Calculated properties

Within transition-state theory on optB88-vdW//r2SCAN+rVV10, the reaction [C4H9O3P]H* + HfCp2Me2 → [C4H9O3P]Hf(C5H5)2Me* + CH4 (HfCp2Me2 = bis(cyclopentadienyl)dimethylhafnium) at a full inhibitor layer of butylphosphonic acid (bound by BuPO3H2 + OH* → PC4H10O3* + H2O; 3.4 per nm²) on amorphous SiO2 with 4.1 OH/nm² (1.45 nm² periodic slab, gas held at 10 Pa) (remark: not checked against measurements; one patch of a glass that a learned potential made; the slab has a lower form; with estimated vibrations) is found to have an Arrhenius activation energy Ea with the adsorbed state as initial state, T = 250 °C of 0.51 eV, a lg(k/s⁻¹) for the reaction starting from the adsorbed state, 250 °C of 7.4, a lg(k_rev/s⁻¹), T = 250 °C of -5.1 and a log10 of the reactive sticking coefficient at 250 °C of -1.9. The reaction Ru(EtCp)* + H2 → RuH(EtCp)* + H* (with that H on an atom that held the fragment) on O-bound (ethylcyclopentadienyl)ruthenium fragment from the reaction of (EtCp)2Ru with surface O-H (byproduct EtCpH) on amorphous Al2O3 having 7.2 OH per nm² (1.11 nm² periodic slab, gas held at 10 Pa) was studied in transition-state theory on rev-vdW-DF2//r2SCAN+rVV10 (remark: not checked against measurements; one patch of a glass that a learned potential made; the adsorbed molecule has a nearly broken bond; the slab has a lower form), where its Arrhenius activation energy Ea with the adsorbed state as initial state, T = 250 °C equals 0.72 eV, its lg(k/s⁻¹) for the reaction starting from the adsorbed state, 250 °C equals 6.1 and its lg(rf / s⁻¹) per site, reverse reaction excluded, T = 250 °C equals -3.9. The reaction MoCl5 → MoCl4* + Cl* at a full inhibitor layer of p-toluidine (bound by toluidine → C7H8N* + ½ H2; 2.0 per nm²) on W(110) (clean surface) (1.48 nm² periodic slab, gas held at 10 Pa) was studied in transition-state theory on r2SCAN+rVV10 (remark: not checked against measurements; each molecule is taken to wait as the bound ion; the adsorbed precursor is ionized, so this holds only at about one per cell; the inhibitors move aside, over an unknown barrier; with estimated vibrations), where its Arrhenius activation energy Ea with the adsorbed state as initial state, T = 400 °C equals 2.96 eV, its log₁₀ of the Arrhenius prefactor for the surface reaction starting from the adsorbed state, in s⁻¹, at 400 °C equals 11.4, its lg(k/s⁻¹) for the reaction starting from the adsorbed state, 400 °C equals -10.8 and its lg(rf / s⁻¹) per site, reverse reaction excluded, T = 400 °C equals -10.8. The reaction RuO4 → RuO3* + O* at a full inhibitor layer of methanesulfonic acid (bound by MeSO3H → CH3SO3* + ½ H2; 5.4 per nm²), less one molecule per cell, on Cu(111) (clean surface) (1.48 nm² periodic slab, gas held at 10 Pa) was studied in transition-state theory on optB88-vdW//r2SCAN+rVV10 (remark: not checked against measurements; the inhibitors move aside, over an unknown barrier; the reference layer relaxed to a lower form; with estimated vibrations), where its Arrhenius activation energy Ea with the adsorbed state as initial state, T = 250 °C equals 1.34 eV, its lg(k/s⁻¹) for the reaction starting from the adsorbed state, 250 °C equals 0.3, its lg(k_rev/s⁻¹), T = 250 °C equals 9.8 and its lg(rf / s⁻¹) per site, reverse reaction excluded, T = 250 °C equals 0.2. The reaction RuCpEt(CO)2 → C9H9O2Ru* + H* (by C-H scission; RuCpEt(CO)2 = dicarbonyl(cyclopentadienyl)(ethyl)ruthenium) at a full inhibitor layer of acetylacetone (enol) (bound by Hacac → C5H7O2* + ½ H2; 2.5 per nm²) on Ru(0001) (clean surface) (1.57 nm² periodic slab, gas held at 10 Pa) was studied in transition-state theory on optB88-vdW//r2SCAN+rVV10 (remark: not checked against measurements; the inhibitors move aside, over an unknown barrier; with estimated vibrations), where its Arrhenius activation energy Ea with the adsorbed state as initial state, T = 250 °C equals 1.07 eV, its lg(k/s⁻¹) for the reaction starting from the adsorbed state, 250 °C equals 0.7, its lg(k_rev/s⁻¹), T = 250 °C equals 7.5 and its log10 of the reactive sticking coefficient at 250 °C equals -9.3. Within transition-state theory on optB88-vdW//r2SCAN+rVV10, the reaction O-H* + Hf(NMe2)4 → O-Hf(NMe2)3* + HNMe2 (Hf(NMe2)4 = tetrakis(dimethylamido)hafnium) at a full inhibitor layer of CF3COOH (bound by CF3COOH + OH* → C2O2F3* + H2O; 4.2 per nm²), less one molecule per cell, on amorphous HfO2 with 6.7 OH/nm² (1.19 nm² periodic slab, gas held at 10 Pa) (remark: not checked against measurements; from a constrained structure, not a true saddle; one patch of a glass that a learned potential made; with estimated vibrations) is found to have an Arrhenius activation energy Ea with the adsorbed state as initial state, T = 250 °C of 0.56 eV, a lg(k/s⁻¹) for the reaction starting from the adsorbed state, 250 °C of 4.5, a lg(k_rev/s⁻¹), T = 250 °C of 9.1 and a log10 of the reactive sticking coefficient at 250 °C of -4.2. The reaction ZnEt2 → C4H9Zn* + H* (by C-H scission, on the surface's metal atoms; ZnEt2 = diethylzinc) on bare TiN(100) (1.16 nm² cell, gas at 10 Pa) was studied in transition-state theory on r2SCAN+rVV10 (remark: this method missed its lab check on sticking probabilities), where its Arrhenius activation energy Ea with the adsorbed state as initial state, T = 250 °C equals 1.63 eV, its log₁₀ of the Arrhenius prefactor for the surface reaction starting from the adsorbed state, in s⁻¹, at 250 °C equals 12.7, its lg(k/s⁻¹) for the reaction starting from the adsorbed state, 250 °C equals -3.1, its lg(k_rev/s⁻¹), T = 250 °C equals 4.9 and its log10 of the reactive sticking coefficient at 250 °C equals -8.9. The reaction [CH3S]* + Mo(CO)6 → [CH3S]Mo(CO)5* + CO at a full inhibitor layer of methanethiol (bound by MeSH → CH3S* + ½ H2; 7.8 per nm²) on bare Mo(110) (1.54 nm² cell, gas at 10 Pa) was studied in transition-state theory on optB88-vdW//r2SCAN+rVV10 (remark: not checked against measurements; from a constrained structure, not a true saddle; with estimated vibrations), where its Arrhenius activation energy Ea with the adsorbed state as initial state, T = 250 °C equals 1.91 eV, its lg(k/s⁻¹) for the reaction starting from the adsorbed state, 250 °C equals -9.5 and its log10 of the reactive sticking coefficient at 250 °C equals -21.7. Within transition-state theory on rev-vdW-DF2//r2SCAN+rVV10, the reaction N-H* + Ti(NMe2)4 → N-Ti(NMe2)3* + HNMe2 (Ti(NMe2)4 = tetrakis(dimethylamido)titanium) at a full inhibitor layer of acetic acid (bound by AcOH + NH2* → C2H3O2* + NH3; 4.3 per nm²), less one molecule per cell, on a-Si3N4 with 4.3 NH2/nm² and 4.3 NH/nm² (1.16 nm² periodic slab, gas held at 10 Pa) (remark: not checked against measurements; from a constrained structure, not a true saddle; its edge-sharing tetrahedra may be unusually reactive; one patch of a glass that a learned potential made; the slab has a lower form; with estimated vibrations) is found to have an Arrhenius activation energy Ea with the adsorbed state as initial state, T = 250 °C of 0.88 eV, a lg(k/s⁻¹) for the reaction starting from the adsorbed state, 250 °C of 2.4, a lg(k_rev/s⁻¹), T = 250 °C of 11.5 and a log10 of the reactive sticking coefficient at 250 °C of -10.8.